Formula & System & Theory & Remark & Mean Cl-Pt ICOHP (added Cl bonded to 2 Pt) [eV] & Mean Cl-Pt bond order ICOBI (added Cl bonded to 2 Pt) \\
\hline
initially bare Pt(110), after adsorbing 2.3 Cl per nm² & 0.87 nm² cell & r²SCAN+rVV10 & from a provisional projection; its electronic state is in doubt; r2SCAN+rVV10's magnetism here may be an artefact & -2.36 & 0.35 \\